Simulation summary

r²SCAN+SOC run on monoclinic iridium (C2/m), neutral nitrogen interstitial defect, 27-atom supercell finished: density of electronic states g(E) within roughly 0.4 eV on either side of the Fermi level = 0.970 states/eV per atom
HSE run on rhombohedral Ca₃ZrTa₃N₈ (R3̄m), neutral calcium vacancy, 30-atom simulation cell, with respect to the elemental phases (remark: doubtful: it includes the strain energy of another functional's geometry) finished: formation energy E_f = 2.1 eV
GGA-PBEsol run on trigonal Hf₃Co₂Ga₄ (P3), neutral gallium vacancy (9-fold site), 27-atom simulation cell, with respect to the elemental phases finished: formation energy E_f = 1.7 eV
HSE run on Y2Rh2Zn (C2/c), (100) surface, 4.8 Å film finished: electron work function = 2.9 eV
MACE-MPA-0 (machine-learned potential) run on rhombohedral InGa₂B₂Sb₅ (112̄0) surface (R3m), slab thickness = 8.2 Å finished: surface energy per unit area = 0.3 J m-2
MACE-MPA-0 (machine-learned potential) run on Fe2Rh5AuAl4 (I4/mmm) (remark: doubtful: it relaxed to a cell whose proportions differ from the given one's by over 8%) finished: B0 = 191 GPa
HSE run on cubic Cs₂MnBr₆ (Fm3̄m) finished: calculated largest eigenvalue gap in the neighborhood of the Fermi level = 1.698 eV, calculated HOMO-LUMO gap = 1.223 eV, maximum local spin moment = 3.600 Bohr magnetons
PBEsol+DMFT run on orthorhombic vanadyl difluoride (Imm2), 2D sheet, 1L nanosheet finished: largest long-lived d-shell local moment in the paramagnetic state = 1.053 Bohr magnetons, highest instantaneous on-site magnetic moment of the d electrons = 1.560 Bohr magnetons
HSEsol run on hafnium disilicide, (0001) slab, with a thickness of about 11 Å finished: calculated bandgap = 0.0 eV
WC run on Li2In2STe3 (C2), Bi substituting for Te (site 1 of 2), 1 in 12 finished: total spin moment ms of the cell = 1 Bohr magnetons, maximum local spin moment = 0.584 Bohr magnetons
LDA run on Ru4Al3B2 (P4/mmm), neutral Al vacancy (next to 8 Ru), 36-atom cell finished: density of electronic states g(E) within roughly 0.4 eV on either side of the Fermi level = 0.438 states/eV per atom
HSE run on trigonal HgZn₃S₃Te (112̄0) surface (P3m1), slab thickness = 6.0 Å finished: calculated bandgap = 2.6 eV